First-principles data

PBE+D3(BJ) predicts that a sheet of Ga2SeS (P3m1) (2 layers) (remark: doubtful) has an electron affinity χ of 3.7 eV. r2SCAN predicts that the Cl_{O} defect in calcite-type InBO3 (1/24 substitution) has a lattice parameter along the a axis of 4.915 Å, a c lattice constant of 15.86 Å, a d_avg (doped site to nearest atom) of 1.852 Å and a volumetric strain based on volume per atom of 5.298 %.